We ran r²SCAN+rVV10 with HSE06 band edges on the tetragonal AgInS2 (101)/tetragonal CuInSe2 (101) interface and found that its barrier height for holes going from AgInS2 to CuInSe2 is -0.624 eV and its barrier height for electrons going from CuInSe2 to AgInS2 is 0.0879 eV. When body-centered cubic Li (100) on cubic TiN (100) is calculated with r²SCAN+rVV10, the separation work is 1.45 J/m², the closest atomic contact across the interface is 1.94 angstrom and the work function of Li minus that of TiN is 0.244 eV.